amorphous oxide with a metal composition of In:Ga:Zn = 4:1:1, In atom (with a share of the trapped electrons; neighbours O at 2.10, 2.15, 2.18 and 2.33 Å; nearest metal In at 3.04 Å; 5.82 Å from the defect) at interstitial H (charge -1; as a hydroxyl; nearest metals Ga at 2.4 Å, In at 2.6 Å, In at 2.7 Å, In at 2.8 Å and In at 3.2 Å) by LAK on r2SCAN geometries (remark: such values missed their lab check, which had only other elements; a learned potential made the glass; metals trap two of the electrons, and in HSE06 such forms are almost never as stable as charge +1; includes a lasting rearrangement of the glass) → ¹¹⁵In quadrupolar coupling constant C_Q 278 MHz, EFG asymmetry parameter η 0.30
low-density a-InGaZnO4 model with ρ = 5.53 g·cm⁻³, In atom (bonded to 6 O at 2.11 to 2.40 Å), sample 4, generated by quenching, no defect introduced by r2SCAN with semicore states (remark: such values missed their lab check, which had only other elements; a learned potential made the glass) → ¹¹⁵In quadrupolar coupling constant C_Q 232 MHz
amorphous In2O3, In atom (bonded to 5 O; 3.24 Å from the defect) at interstitial H (charge +1; as a hydroxyl; nearest metals In at 2.7 Å, In at 2.8 Å, In at 3.1 Å, In at 3.2 Å and In at 3.2 Å) by HSE06 on r2SCAN geometries (remark: such values missed their lab check, which had only other elements; a learned potential made the glass; includes a lasting rearrangement of the glass) → ¹¹⁵In quadrupolar coupling constant C_Q -175 MHz
amorphous oxide with a metal composition of In:Ga:Zn = 4:2:3, In atom (bonded to 5 O; to 6 O without the defect; 2.56 Å from the defect) at an O vacancy holding two H (charge +2; as one H on metal and a hydroxyl; the missing O was bonded to 4 In; nearest metals In at 2.1 Å, In at 2.3 Å, In at 2.6 Å, In at 2.6 Å and In at 3.3 Å) by HSE06 on r2SCAN geometries (remark: such values missed their lab check, which had only other elements; a learned potential made the glass) → ¹¹⁵In quadrupolar coupling constant C_Q 237 MHz
amorphous In-Ga-Zn oxide (In:Ga:Zn = 10:1:1), In atom (bonded to 5 O; 3.71 Å from the defect) at interstitial H (charge -1; as H on metal; nearest metals In at 1.8 Å, In at 2.1 Å, Ga at 2.9 Å, In at 3.6 Å and In at 3.7 Å) by HSE06 on r2SCAN geometries (remark: such values missed their lab check, which had only other elements; a learned potential made the glass; usually not the lowest form at this charge) → ¹¹⁵In quadrupolar coupling constant C_Q -303 MHz
amorphous In-Ga-Zn oxide (In:Ga:Zn = 1:1:2), In atom (bonded to 5 O at 2.04 to 2.30 Å), defect-free, quenched sample 4 by LAK on r2SCAN geometries (remark: such values missed their lab check, which had only other elements; a learned potential made the glass) → ¹¹⁵In quadrupolar coupling constant C_Q 317 MHz
amorphous oxide with a metal composition of In:Ga:Zn = 3:1:2, In atom (bonded to 5 O; 3.74 Å from the defect) at an O vacancy holding one H (charge -1; as H on metal; the missing O was bonded to 4 In; nearest metals In at 1.9 Å, In at 2.0 Å, In at 2.3 Å, In at 2.3 Å and Ga at 3.5 Å) by HSE06 on r2SCAN geometries (remark: such values missed their lab check, which had only other elements; a learned potential made the glass; metals trap two of the electrons, and in HSE06 such forms are almost never as stable as charge +1) → ¹¹⁵In quadrupolar coupling constant C_Q 115 MHz
amorphous In-Ga-Zn oxide (In:Ga:Zn = 2:1:1), In atom (bonded to 5 O; 3.27 Å from the defect) at interstitial H (charge -1; as H on metal; nearest metals Zn at 1.7 Å, In at 2.0 Å, Ga at 2.7 Å, In at 3.2 Å and In at 3.3 Å) by LAK on r2SCAN geometries (remark: such values missed their lab check, which had only other elements; a learned potential made the glass; usually not the lowest form at this charge) → ¹¹⁵In quadrupolar coupling constant C_Q -303 MHz
amorphous oxide with a metal composition of In:Ga:Zn = 3:1:1, In atom (bonded to 5 O; 2.50 Å from the defect) at an O vacancy holding one H (charge -1; as H on metal; the missing O was bonded to 3 In and 1 Ga; nearest metals Ga at 1.4 Å, In at 2.0 Å, In at 2.5 Å, In at 3.6 Å and Ga at 3.9 Å) by HSE06 on r2SCAN geometries (remark: such values missed their lab check, which had only other elements; a learned potential made the glass; metals trap two of the electrons, and in HSE06 such forms are almost never as stable as charge +1) → ¹¹⁵In quadrupolar coupling constant C_Q -225 MHz